Crystal & Space group & Method & Average Bader volume of Ba [Å^3] & Average Bader volume of B [Å^3] & Average Bader volume of Se [Å^3] \\
\hline
Ba₂B₄Se₁₃ & P2₁/c, No. 14 & r2SCAN & 28.6 & 6.4 & 30.7 \\